DFT results

Calculations on a neutral Ru vacancy (V_Ru) in monoclinic AgRuO4 (space group C2/c) (24-atom cell) with HSE06 hybrid DFT (remark: doubtful: the average over energy may be far from the value at the Fermi level itself, and can even change the other way) yield a near-Fermi-level density of states (DOS, window half-width ≈ 0.4 eV) of 0.150 states/eV per atom.
With HSE06 hybrid DFT, we obtain for tetragonal NiLaSrO4 (space group I4mm) a near-Fermi-level density of states (DOS, window half-width ≈ 0.4 eV) of 0.090 states/eV per atom, a spin polarization near the Fermi level of 100 % and a maximum spin magnetic moment on a single atom of 1.204 μB.
Calculations on monoclinic InCu2Se2S (space group Cc) with r2SCAN+D3(BJ) yield a near-Fermi-level density of states (DOS, window half-width ≈ 0.4 eV) of 0.466 states/eV per atom.
With DFT (PBEsol), we obtain for a Bi atom occupying a Sb lattice site (Bi_Sb) in trigonal AuZr3Hf3Sb2 (space group P31m) (1 in 6) a near-Fermi-level density of states (DOS, window half-width ≈ 0.4 eV) of 0.627 states/eV per atom.
With DFT (PBEsol), we obtain for Pt5Cu4 (space group P1) a near-Fermi-level density of states (DOS, window half-width ≈ 0.4 eV) of 0.813 states/eV per atom.
With r2SCAN+SOC, we obtain for neutral Sn on the In site (Sn_In) in triclinic SnIn2Ag8 (space group P-1) (33-atom cell) a near-Fermi-level density of states (DOS, window half-width ≈ 0.4 eV) of 0.275 states/eV per atom.
With HSE06 hybrid DFT, we obtain for a Ta atom occupying a Ca lattice site (Ta_Ca) (11-fold site) in monoclinic AuCa2Ge2 (space group C2/m) (1 in 12) a near-Fermi-level density of states (DOS, window half-width ≈ 0.4 eV) of 0.222 states/eV per atom.
Calculations on trigonal MoTiSeTe3 (space group P3m1) with optB88-vdW yield a near-Fermi-level density of states (DOS, window half-width ≈ 0.4 eV) of 0.449 states/eV per atom.
Calculations on SrCa5Zn4Ga2 (space group P3m1) with DFT (PBEsol) yield a near-Fermi-level density of states (DOS, window half-width ≈ 0.4 eV) of 0.599 states/eV per atom and a ΔE_mix vs. P-3m1 Ca3Zn2Ga and P-3m1 Sr3Zn2Ga of 9.469 meV/atom.
Calculations on the neutral Sb self-interstitial (Sb_i) in rhombohedral NiPd3Sb8 (space group R-3) (24-atom cell) with HSE06 hybrid DFT yield a near-Fermi-level density of states (DOS, window half-width ≈ 0.4 eV) of 0.322 states/eV per atom.
Calculations on a Fe atom occupying a Si lattice site (Fe_Si) (9-fold site) in trigonal diplatinum silicide (Pt2Si) (space group P31m) (1 in 9) with DFT-LDA yield a near-Fermi-level density of states (DOS, window half-width ≈ 0.4 eV) of 0.342 states/eV per atom, a spin polarization near the Fermi level of -6.05 %, a net spin magnetization integrated over the cell of 4.253 μB and a maximum spin magnetic moment on a single atom of 3.039 μB.
Calculations on neutral Sn on the Ca site (Sn_Ca) (site 1 of 2) in rhombohedral BiSnCa2O6 (space group R3) (30-atom cell) with r2SCAN meta-GGA (remark: doubtful: the average over energy may be far from the value at the Fermi level itself, and can even change the other way) yield a near-Fermi-level density of states (DOS, window half-width ≈ 0.4 eV) of 0.085 states/eV per atom.
Calculations on orthorhombic Al3Pt3ZrHf2 (space group Amm2) with DFT (PBEsol) (remark: doubtful: the cells may differ in a second way, such as a distortion that only some of them made, so their differences needn't come from the stated change) yield a near-Fermi-level density of states (DOS, window half-width ≈ 0.4 eV) of 0.578 states/eV per atom.
Calculations on rhombohedral Ga8Pt6Ge (space group R-3) with SG4 yield a near-Fermi-level density of states (DOS, window half-width ≈ 0.4 eV) of 0.219 states/eV per atom.
Calculations on Ir2Ni12CuAg (space group Cmmm) with DFT (PBEsol) yield a near-Fermi-level density of states (DOS, window half-width ≈ 0.4 eV) of 1.546 states/eV per atom, a spin polarization near the Fermi level of -33.43 %, a maximum spin magnetic moment on a single atom of 0.563 μB and a ΔE_mix vs. Fmmm IrNi6Cu and Fmmm IrNi6Ag of 4.086 meV/atom.
With r2SCAN meta-GGA, we obtain for tetragonal Al5PtTi (space group P4/mmm) a near-Fermi-level density of states (DOS, window half-width ≈ 0.4 eV) of 0.441 states/eV per atom.
Calculations on neutral Ta on the Ru site (Ta_Ru) in hexagonal Ru3Ta (space group P63/mmc) (24-atom cell) with r2SCAN meta-GGA yield a near-Fermi-level density of states (DOS, window half-width ≈ 0.4 eV) of 0.956 states/eV per atom.
Calculations on hexagonal Fe6BGe2 (space group P-62m) with HSE06 hybrid DFT yield a near-Fermi-level density of states (DOS, window half-width ≈ 0.4 eV) of 0.328 states/eV per atom, a spin polarization near the Fermi level of -25.39 % and a maximum spin magnetic moment on a single atom of 2.863 μB.
With DFT (PBEsol), we obtain for MnOF2 (space group P21/c) a near-Fermi-level density of states (DOS, window half-width ≈ 0.4 eV) of 0.335 states/eV per atom, a spin polarization near the Fermi level of 99.96 % and a maximum spin magnetic moment on a single atom of 3.553 μB.
Calculations on hexagonal CrNi12Ge5 (space group P-62m) (far pair) with r2SCAN+rVV10 yield a near-Fermi-level density of states (DOS, window half-width ≈ 0.4 eV) of 0.653 states/eV per atom, a spin polarization near the Fermi level of 12.72 %, a net spin magnetization integrated over the cell of 8.21 μB, a maximum spin magnetic moment on a single atom of 2.996 μB and a pairwise interaction energy ΔE_int (positive = repulsive) of 0.118 eV.
With HSE06+D3(BJ), we obtain for a Cl atom occupying a Se lattice site (Cl_Se) (site 2 of 4) in 6R-tantalum diselenide (1 in 16) a near-Fermi-level density of states (DOS, window half-width ≈ 0.4 eV) of 0.348 states/eV per atom.
Calculations on a neutral Pt vacancy (V_Pt) in hexagonal Pt3CaB (space group P-6m2) (30-atom cell) with HSE06 hybrid DFT yield a near-Fermi-level density of states (DOS, window half-width ≈ 0.4 eV) of 0.159 states/eV per atom.
Calculations on a W atom occupying a Sc lattice site (W_Sc) in orthorhombic Zn4NiSc (space group Pmma) (1 in 4) with r2SCAN meta-GGA yield a near-Fermi-level density of states (DOS, window half-width ≈ 0.4 eV) of 0.411 states/eV per atom.
Calculations on neutral Zr on the Pd site (Zr_Pd) (site 2 of 3) in tetragonal Pd5Zr3 (space group P4/mmm) (32-atom cell) with DFT-LDA yield a near-Fermi-level density of states (DOS, window half-width ≈ 0.4 eV) of 0.733 states/eV per atom.